First-principles data

Formula; Space group; Method; Static relative permittivity; lab value
FeTi2O5; Cmcm; PBEsol+U; 27.0; -
stibnite Sb2S3; Pnma; r²SCAN+rVV10; 68.0; static permittivity = 180 (along c)